DFT results

Calculations on Zn6TeS5 (P31m) with HSE06 yield a mass density of 4.421 g/cm3, a mean nearest-neighbour (NN) spacing of 2.374 angstrom, an a of 6.781 angstrom, a lattice constant c of 6.414 angstrom, an average distance from Te to its 4 nearest neighbors of 2.612 angstrom and an average distance from S to its 4 nearest neighbors of 2.363 angstrom.
Calculations on Ni2Co8Pt intermetallic (C2/m) with r2SCAN yield a mass density of 10.56 g/cm3, a mean nearest-neighbour (NN) spacing of 2.424 angstrom, an a of 12.84 angstrom, a lattice constant b of 3.607 angstrom, a lattice constant c of 5.481 angstrom and a β angle of the conventional unit cell of 103.6 °.
Calculations on Li2SnPb3Cl10 (P1) with PBEsol yield a mass density of 4.083 g/cm3, a mean nearest-neighbour (NN) spacing of 2.577 angstrom, an a of 6.662 angstrom, a lattice constant b of 7.649 angstrom, a lattice constant c of 10.19 angstrom and an average distance from Sn to its 6 nearest neighbors of 2.831 angstrom.
Calculations on V3FeMn2Ge2N2 (Fmm2) with PBEsol (remark: doubtful) yield a mass density of 7.329 g/cm3, a mean nearest-neighbour (NN) spacing of 2.004 angstrom, an a of 7.500 angstrom, a lattice constant b of 7.673 angstrom, a lattice constant c of 7.746 angstrom and an average distance from Fe to its 2 nearest neighbors of 1.850 angstrom.
Calculations on Ba2Sr2PBr5 (Immm) with HSE06 yield a mass density of 3.992 g/cm3, a mean nearest-neighbour (NN) spacing of 3.129 angstrom, an a of 4.657 angstrom, a lattice constant b of 8.580 angstrom, a lattice constant c of 18.33 angstrom and an average distance from Sr to its 6 nearest neighbors of 3.137 angstrom.
Calculations on V3WO8 (vanadium tungsten oxide) (Immm) with r2SCAN yield a mass density of 6.195 g/cm3, a mean nearest-neighbour (NN) spacing of 1.923 angstrom, an a of 5.851 angstrom, a lattice constant b of 6.467 angstrom, a lattice constant c of 6.583 angstrom and an average distance from V to its 6 nearest neighbors of 1.970 angstrom.
Calculations on BaPbCu4O4 (barium lead copper oxide) (I-4m2) with HSE06 yield a mass density of 6.909 g/cm3, a mean nearest-neighbour (NN) spacing of 1.980 angstrom, an a of 5.661 angstrom, an average distance from Ba to its 6 nearest neighbors of 2.751 angstrom and an average distance from Pb to its 6 nearest neighbors of 2.725 angstrom.
Calculations on TiCu5Au4 (C2/m) with r2SCAN yield a mass density of 13.32 g/cm3, a mean nearest-neighbour (NN) spacing of 2.670 angstrom, an a of 8.391 angstrom, a lattice constant b of 3.885 angstrom, a lattice constant c of 8.842 angstrom and a β angle of the conventional unit cell of 93.66 °.
Calculations on LuAu4 intermetallic (I4/m) with r2SCAN yield a mass density of 17.25 g/cm3, a mean nearest-neighbour (NN) spacing of 2.955 angstrom, an a of 6.691 angstrom, a lattice constant c of 4.139 angstrom and an average distance from Au to its 12 nearest neighbors of 2.971 angstrom.
With HSE06, we obtain for Sb4SiSe2S6 (R3m) a mass density of 4.148 g/cm3, a mean nearest-neighbour (NN) spacing of 2.422 angstrom, an a of 7.897 angstrom, a lattice constant c of 19.25 angstrom, a mean nearest-neighbour distance of Se of 2.505 angstrom and a mean nearest-neighbour distance of S of 2.334 angstrom.
With HSE06+D3, we obtain for Ta3VSe10 (tantalum vanadium selenide) (Pm) a mass density of 5.080 g/cm3, a mean nearest-neighbour (NN) spacing of 2.334 angstrom, an a of 6.476 angstrom, a lattice constant b of 4.658 angstrom, a lattice constant c of 14.99 angstrom and a β angle of the conventional unit cell of 89.99 °.
With r2SCAN, we obtain for Ta3Ir5 (Pbam) a mass density of 20.20 g/cm3, a mean nearest-neighbour (NN) spacing of 2.704 angstrom, an a of 5.591 angstrom, a lattice constant b of 11.17 angstrom, a lattice constant c of 3.959 angstrom and an average distance from Ta to its 12 nearest neighbors of 2.810 angstrom.
Calculations on In4Sb4Se3S (Cm) with HSE06+D3 yield a mass density of 5.052 g/cm3, a mean nearest-neighbour (NN) spacing of 2.659 angstrom, an a of 13.54 angstrom, a lattice constant b of 8.088 angstrom, a lattice constant c of 8.557 angstrom and a β angle of the conventional unit cell of 121.5 °.
With PBEsol, we obtain for Ca4CdAu3Zn8 intermetallic (Cm) a mass density of 7.474 g/cm3, a mean nearest-neighbour (NN) spacing of 2.693 angstrom, an a of 9.079 angstrom, a lattice constant b of 13.49 angstrom, a lattice constant c of 5.515 angstrom and a β angle of the conventional unit cell of 114.2 °.
Calculations on PdPtNi4B2 (palladium platinum nickel boride) (Amm2) with r2SCAN yield a mass density of 11.20 g/cm3, a mean nearest-neighbour (NN) spacing of 2.088 angstrom, an a of 6.772 angstrom, a lattice constant b of 2.950 angstrom, a lattice constant c of 8.277 angstrom and an average distance from Pt to its 15 nearest neighbors of 2.627 angstrom.
With r2SCAN+D3(BJ), we obtain for Hf2PtS2Te2Se2 (Cm) a mass density of 7.454 g/cm3, a mean nearest-neighbour (NN) spacing of 2.570 angstrom, an a of 14.28 angstrom, a lattice constant b of 3.723 angstrom, a lattice constant c of 9.254 angstrom and a β angle of the conventional unit cell of 111.2 °.
With r2SCAN, we obtain for Ni4Au2Cu3 (C2/m) a mass density of 12.23 g/cm3, a mean nearest-neighbour (NN) spacing of 2.544 angstrom, an a of 8.234 angstrom, a lattice constant b of 3.657 angstrom, a lattice constant c of 7.782 angstrom and a β angle of the conventional unit cell of 108.3 °.
With HSE06, we obtain for RbGeH3 (P21/m) a mass density of 2.748 g/cm3, a mean nearest-neighbour (NN) spacing of 1.891 angstrom, an a of 5.005 angstrom, a lattice constant b of 5.659 angstrom, a lattice constant c of 7.301 angstrom and a β angle of the conventional unit cell of 109.7 °.
Calculations on MoAl3Cu2 intermetallic (Imm2) with PBEsol yield a mass density of 6.131 g/cm3, a mean nearest-neighbour (NN) spacing of 2.473 angstrom, an a of 4.030 angstrom, a lattice constant b of 7.762 angstrom, a lattice constant c of 5.264 angstrom and an average distance from Al to its 12 nearest neighbors of 2.744 angstrom.
With r2SCAN, we obtain for PdAuCu4Al6 intermetallic (I4/mmm) a mass density of 7.306 g/cm3, a mean nearest-neighbour (NN) spacing of 2.577 angstrom, an a of 4.240 angstrom, a lattice constant c of 18.19 angstrom, an average distance from Pd to its 14 nearest neighbors of 2.834 angstrom and an average distance from Au to its 14 nearest neighbors of 2.842 angstrom.
With HSE06, we obtain for Sr2CaGa2P4 (strontium calcium gallium phosphide) (P1) a mass density of 3.670 g/cm3, a mean nearest-neighbour (NN) spacing of 2.575 angstrom, an a of 6.584 angstrom, a lattice constant b of 8.217 angstrom, a lattice constant c of 8.257 angstrom and an average distance from Sr to its 6 nearest neighbors of 3.125 angstrom.
With r2SCAN, we obtain for Hf5Te6Se2 (C2/m) a mass density of 8.289 g/cm3, a mean nearest-neighbour (NN) spacing of 2.764 angstrom, an a of 13.25 angstrom, a lattice constant b of 7.996 angstrom, a lattice constant c of 9.460 angstrom and a β angle of the conventional unit cell of 133.5 °.
Calculations on MnPd4Pt intermetallic (C2/m) with r2SCAN (remark: not the ground state) yield a mass density of 12.50 g/cm3, a mean nearest-neighbour (NN) spacing of 2.755 angstrom, an a of 4.778 angstrom, a lattice constant b of 8.343 angstrom, a lattice constant c of 4.770 angstrom and a β angle of the conventional unit cell of 109.3 °.
Calculations on GdLuNi4Al10 (C2/m) with PBEsol yield a mass density of 5.457 g/cm3, a mean nearest-neighbour (NN) spacing of 2.432 angstrom, an a of 8.059 angstrom, a lattice constant b of 9.330 angstrom, a lattice constant c of 7.714 angstrom and a β angle of the conventional unit cell of 118.6 °.